We ran transition-state theory on r2SCAN+rVV10 with PBEsol's prefactor on an isolated Mo adatom on Cu(100) with 25% Co in the top layer (remark: not checked against measurements; functionals disagree on its spin; the added element's arrangement is assumed) and found that its hopping rate per path in the easiest direction at 25 °C is 31000 s⁻¹, its hopping rate per path in the easiest direction at 100 °C is 1.5e+06 s⁻¹, its hopping rate per path in the easiest direction at 250 °C is 1.2e+08 s⁻¹ and its hopping rate per path in the easiest direction at 400 °C is 1.3e+09 s⁻¹.
We ran transition-state theory on RPBE with PBEsol's prefactor on a single Ru adatom on Ru(0001) with Si in a quarter of its top layer (remark: not checked against measurements; the added element's arrangement is assumed) and found that its hopping rate per path in the easiest direction at 25 °C is 0.00021 s⁻¹, its hopping rate per path in the easiest direction at 100 °C is 0.39 s⁻¹, its hopping rate per path in the easiest direction at 250 °C is 2000 s⁻¹ and its hopping rate per path in the easiest direction at 400 °C is 240000 s⁻¹.